Within r2SCAN+rVV10, InSb2Se [P2_1/m] is found to have an energy of formation of -0.26 eV/atom. Within r2SCAN, Zr5Fe3 [P4/mmm] is found to have an energy of formation of 0.00 eV/atom. Within r2SCAN+rVV10, Cs3PmHo2S6 [C2/m] is found to have an energy of formation of -2.16 eV/atom. Ba2IrPdZn6 [Fm-3m] was studied in r2SCAN, where its energy of formation equals -0.38 eV/atom.